First-principles data

| crystal | space group | system | theory | remark | result |
|---|---|---|---|---|---|
| AlNi6Ga | P4/mmm, tetragonal | - | MACE-MPA-0 (machine-learned potential) | - | energy of formation -0.36 eV/atom |
| TaRu2In | Fm-3m, cubic | shear strain of +6.75% between the [110] and [001] directions | r²SCAN | doubtful: the average over energy may be far from the value at the Fermi level itself, and can even change the other way | density of states within about 0.2 eV of the Fermi level 0.101 states/eV per atom |
| AgScInAl | Pmmm, orthorhombic | - | SCAN+rVV10 | - | volume 18.9 Å³/atom |
| Sn7Ge5C2 | Cm, monoclinic | - | r²SCAN | - | density 5.855 g/cm³; mean distance to the nearest neighbour 2.321 Å; lattice constant a 13.58 Å; lattice constant b 4.102 Å; lattice constant c 12.48 Å; β of the conventional cell 96.40 ° |
| HfPdAu6 | C2/m | C2/m order with 83% unlike pairs | HSE | - | calculated band gap 0.00 eV |
| NbMoPt6 | P4/mmm | - | PET-OMat-S (machine-learned potential) | - | volume 15.8 Å³/atom |
| Si4GeSn3 | P3m1, trigonal | -0.8% equibiaxial strain in (0001) | r²SCAN | - | lattice constant a 4.133 Å; lattice constant c 13.71 Å; density 4.431 g/cm³; mean distance to the nearest neighbour 2.496 Å; shortest distance from Ge to its first shell of neighbours 2.497 Å; longest distance from Ge to its first shell of neighbours 2.668 Å |
| Fe2PdAl2B2 | Cmmm, orthorhombic | -0.8% equibiaxial strain in (001) | HSE | - | density of states within about 0.2 eV of the Fermi level 0.217 states/eV per atom; spin polarisation near the Fermi level -13.68 %; largest spin moment on one atom 2.008 μB |